Calculated properties

| formula | case | functional | ECN(Ba) | average bond length of Ba [Å] | ECN(Hf) | average bond length of Hf [Å] | ECN(Zr) | average bond length of Zr [Å] |
|---|---|---|---|---|---|---|---|---|
| Ba-doped Pbcn Hf0.75Zr0.25O2 (3.12 cat.% Ba) with compensating O vacancies on 1.56% of O sites | no applied stress, one SQS realization with cell contents Hf23Zr8BaO63 | r2SCAN+rVV10 | 6.2 | 2.596 | 5.8 | 2.079 | 5.6 | 2.091 |